When the reaction Co(iPr-amd)2 → Co(iPr-amd)* + iPr-amd* (Co(iPr-amd)2 = bis(N,N'-diisopropylacetamidinato)cobalt) on clean (0001) facet of Ru (1.57 nm² surface unit cell) is calculated with RPBE//r2SCAN+rVV10 (remark: r2SCAN+rVV10 missed its lab check on barriers; a higher saddle may lie on the way; crowded by its periodic images; the adsorbed molecule has a nearly broken bond), the activation energy from the adsorbed state is -0.51 eV.
When the reaction MoCl5 → MoCl5* (between the inhibitors) at a full inhibitor layer of butanal (bound by butanal → C4H7O* + ½ H2; 6.1 per nm²), less one molecule per cell, on clean (0001) facet of Co (1.47 nm² periodic slab, gas held at 10 Pa) is calculated with transition-state theory on rev-vdW-DF2//r2SCAN+rVV10 (remark: not checked against measurements; from a constrained structure, not a true saddle; the inhibitors move aside, over an unknown barrier; the reference layer relaxed to a lower form; the top may be a constrained point on the way into the layer; with estimated vibrations), the log10(k_−1/s⁻¹) for the reverse step at 400 °C is 9.6.
We ran r2SCAN+rVV10 on the reaction Hf(NEtMe)4 → C12H31HfN4* + H* (by C-H scission, on the surface's metal atoms; Hf(NEtMe)4 = tetrakis(ethylmethylamido)hafnium) on Mo(110) surface covered by half a monolayer of oxygen on triply coordinated sites in a (2×1) pattern (1.12 nm² surface unit cell) (remark: not checked against measurements; other bonds change too) and found that its reaction energy with the products still adsorbed, referenced to the separated reactants is -2.83 eV.
We ran transition-state theory on rev-vdW-DF2//r2SCAN+rVV10 on the reaction AlH3(NMe3) → AlH2(NMe3)* + H* (AlH3(NMe3) = trihydrido(trimethylamine)aluminium) on bare TiN(100) (1.16 nm² cell, gas at 10 Pa) (remark: this method missed its lab check on sticking probabilities; its electronic state is in doubt; with estimated vibrations) and found that its common logarithm of the forward reaction rate coefficient (per second, from the adsorbed state) at 250 °C is 0.8.
We ran transition-state theory on r2SCAN+rVV10 on the reaction MoCl5 → MoCl4* + Cl* at a full inhibitor layer of butanal (bound by butanal → C4H7O* + ½ H2; 4.0 per nm²) on bare W(110) (1.48 nm² cell, gas at 10 Pa) (remark: not checked against measurements; from a constrained structure, not a true saddle; other bonds change too; the adsorbed precursor is ionized, so this holds only at about one per cell; the inhibitors move aside, over an unknown barrier; the product can fall back, so it assumes a further step that takes 1 s; the top may be a constrained point on the way into the layer; with estimated vibrations) and found that its lg(r_net / s⁻¹) per site, competing pathways excluded, T = 550 °C is -4.2.
We ran r2SCAN+rVV10 on MoCl5 adsorbed on α-cristobalite SiO2(101) with 4.9 OCH3 per nm² (1.63 nm² cell) (remark: not checked against measurements) and found that its E_ads of the molecule (negative = bound) is -0.82 eV.
We ran transition-state theory on rev-vdW-DF2//r2SCAN+rVV10 on the reaction O-H* + Hf(MeCp)2Me2 → O-Hf(MeCp)2Me* + CH4 (Hf(MeCp)2Me2 = dimethylbis(methylcyclopentadienyl)hafnium) at a full inhibitor layer of acetylacetone (enol) (bound by Hacac + OH* → C5H7O2* + H2O; 3.3 per nm²), less one molecule per cell, on amorphous HfO2 with 6.7×10¹⁴ OH/cm² (1.19 nm² periodic slab, gas held at 10 Pa) (remark: not checked against measurements; a surface atom is drawn up, over an unknown barrier; an unconfirmed saddle; one patch of a glass that a learned potential made; with estimated vibrations) and found that its Arrhenius activation energy E_a with the adsorbed state as initial state, T = 250 °C is 1.71 eV, its common logarithm of the forward reaction rate coefficient (per second, from the adsorbed state) at 250 °C is -5.2, its log10(k_−1/s⁻¹) for the reverse step at 250 °C is -10.3 and its lg of the reactive collision probability at the surface at 250 °C is -18.5.
When the reaction O-H* + Zr(NMe2)4 → O-Zr(NMe2)3* + HNMe2 (Zr(NMe2)4 = tetrakis(dimethylamido)zirconium) on Ru(0001) surface covered by disordered RuO2 with 3.8 OH/nm² (Ru native-oxide model) (1.57 nm² periodic slab, gas held at 10 Pa) is calculated with transition-state theory on rev-vdW-DF2//r2SCAN+rVV10 (remark: this method missed its lab check on sticking probabilities; includes a change of the surface's moments; includes a rearrangement of the surface; its electronic state is in doubt; one patch of a glass that a learned potential made), the lg(r_net / s⁻¹) per site, competing pathways excluded, T = 150 °C is 4.2, the lg(r_net / s⁻¹) per site, competing pathways excluded, T = 250 °C is 4.1, the lg(r_net / s⁻¹) per site, competing pathways excluded, T = 350 °C is 4.1 and the lg(r_net / s⁻¹) per site, competing pathways excluded, T = 450 °C is 4.1.